We ran DFT (PBEsol) on the (001) surface of Sc2ZnN (Cmcm) (4.4 Å film) and found that its work function is 3.04 eV.
When the CoHfSi<sub>2</sub>Zr(100) surface (I-4m2) (7.6 Å film) is calculated with DFT (PBEsol), the work function is 4.21 eV.
We ran HSE06+D3(BJ) on a sheet of Se<sub>5</sub>TaTeZr<sub>2</sub> (Cm) (2 layers) (remark: doubtful) and found that its work function is 5.00 eV.
We ran HSE06 hybrid DFT on the CuSn<sub>4</sub>Ti(101) surface (P4/mcc) (8.4 Å film) and found that its work function is 4.16 eV.
We ran SOGGA on the (110) surface of TiRh2Al3 (P4/mmm) (4.2 Å film) and found that its work function is 4.52 eV.
We ran HSE12s on the Cu<sub>2</sub>SnZr(10-10) surface (P6<sub>3</sub>/mmc) (3.7 Å film) and found that its work function is 3.71 eV.
When the (100) surface of Ca4Zn3In (I4/mmm) (13.0 Å film) is calculated with DFT (PBEsol), the work function is 3.20 eV.
We ran r2SCAN meta-GGA on the AuZr<sub>3</sub>(110) surface (P4/mmm) (6.8 Å film) and found that its work function is 3.83 eV.
When the Ta<sub>2</sub>W(001) surface (Cmcm) (9.2 Å film) is calculated with mBEEF, the work function is 4.87 eV.
When the In<sub>3</sub>Rh<sub>7</sub>(110) surface (C2/m) (7.7 Å film) is calculated with HSE06 hybrid DFT, the work function is 4.52 eV.
When the C<sub>2</sub>N<sub>2</sub>TaTi<sub>3</sub>(11-20) surface (R-3m) (7.6 Å film) is calculated with HSE06 hybrid DFT, the work function is 3.51 eV.
We ran r2SCAN meta-GGA on a (11-20) film of Ag<sub>2</sub>CSc<sub>2</sub> (about 10 Å thick (on the ordered crystal's own axes), with Mg for the outermost Sc) and found that its work function is 3.88 eV.
We ran SOGGA on the CuLa<sub>2</sub>NiPd(010) surface (P2<sub>1</sub>/m) (8.3 Å film) and found that its work function is 2.85 eV.
We ran DFT (PBEsol) on the Hf<sub>3</sub>NiRu<sub>2</sub>(110) surface (P4/mmm) (11.3 Å film) and found that its work function is 4.34 eV.
We ran r2SCAN+D3(BJ) on a sheet of NbSn2S4Se2 (C2/m) (2 layers) and found that its work function is 5.66 eV.
We ran HSE06 hybrid DFT on the Ag<sub>2</sub>In<sub>2</sub>Sn(101) surface (P4/mbm) (9.1 Å film) and found that its work function is 3.98 eV.
We ran HSE06 hybrid DFT on a (110) film of Au<sub>8</sub>Sb (about 13 Å thick) and found that its work function is 4.88 eV.
When the InMgNi<sub>2</sub>(10-10) surface (P6<sub>3</sub>/mmc) (7.4 Å film) is calculated with r2SCAN+rVV10, the work function is 4.54 eV.
We ran DFT (PBEsol) on the Nb<sub>2</sub>Ti<sub>3</sub>(001) surface (I4/mmm) (7.3 Å film) and found that its work function is 3.37 eV.
When the CdSnTe<sub>4</sub>Zn<sub>2</sub>(100) surface (C2/m) (6.8 Å film) is calculated with r2SCAN meta-GGA, the work function is 4.72 eV.
We ran DFT-LDA on a sheet of AgF<sub>12</sub>Ta<sub>2</sub> (P-1) (2 layers) and found that its work function is 8.68 eV.
We ran DFT (PBEsol) on the Ag<sub>3</sub>Mg<sub>3</sub>Zn<sub>2</sub>(100) surface (Immm) (8.3 Å film) and found that its work function is 3.74 eV.
We ran DFT (PBEsol) on the AuCu3-type Ir<sub>3</sub>U(111) surface (4.6 Å film) and found that its work function is 4.10 eV.
We ran r2SCAN meta-GGA on an As<sub>S</sub> center in a sheet of STeW (1 in 12) (remark: doubtful) and found that its work function is 5.16 eV.